Crystal  Case  Method  Remark  ΔE_B(O 1s) with respect to the pristine-film O average [eV]
amorphous InGaZnO4 of low density (5.53 g/cm³)  O atom (neighbours Ga at 1.86 Å (which has 4 O), Zn at 2.01 Å (3 O), Zn at 2.04 Å (4 O), In at 2.56 Å (6 O); 2.45 Å from the defect) at an O vacancy (charge +2; the missing O was bonded to 2 Ga and 2 Zn; nearest metals Zn at 2.1 Å, Ga at 2.3 Å, Ga at 2.4 Å, Zn at 2.4 Å and Ga at 2.9 Å)  HSE06 ΔSCF on r²SCAN geometries  not checked against measurements; a learned potential made the glass; without the cell's charged background, about 0.2 eV higher per unit of positive charge  0.03